Simulation summary

Compound & Space group & Method & Remark & Calculated band gap [eV] & measured \\
\hline
β-Na2ThF6 & - & HSE06 & - & 9.07 & - \\
samarium cobalt boride SmCo3B2 & P6/mmm & PBEsol & 4f levels left out & 0.00 & - \\
lithium thorium chloride Li2ThCl6 & P-31m & HSE06 & - & 6.23 & - \\
Cu2MgSnS4 & I-42m & DD-r²SCANH with spin-orbit coupling & - & 1.52 & band gap 1.6 eV \\
Te2SeO7 & Pmn21 & r2SCAN & - & 3.61 & - \\
Li3AgGa & P21/m & r2SCAN & - & 0.00 & - \\
vacancy-ordered double perovskite cesium hexachlorotungstate(IV) & - & HSE06 & - & 1.42 & - \\
TiZnAl2 intermetallic & P4/mmm & r²SCAN+rVV10 & - & 0.00 & - \\
AgHg2BS4 & Pmn21 & TASK & - & 1.46 & - \\
zirconium telluride ZrTe4 & I41/amd & HSE06 & - & 0.00 & - \\
Na2AsTe3 & P21/c & HSE06 & - & 1.32 & - \\
magnesium phosphide (Mg3P2) & Ia-3 & HSE06 & - & 2.23 & band gap 1.6 eV (approximate value) \\
ordered Cs0.5Na0.5O & P63/mmc & r²SCANh & - & 2.96 & - \\
dysprosium zirconium sulfide Dy2ZrS5 & Pnma & HSE06 & 4f levels left out & 2.01 & - \\
SrGeSe2 & Pmc21 & HSE06 & - & 1.17 & - \\
bismuth indium sulfide Bi4In2S9 & P-3c1 & HSE06+D3 & - & 1.24 & - \\